Crystal, Space group, Theory, Frequency of the softest optical mode at the Brillouin-zone center [cm⁻¹], Highest phonon frequency at Γ with the non-analytical term correction [cm⁻¹]
ilmenite-type CuVO3, R-3, r²SCAN+rVV10, 128, 712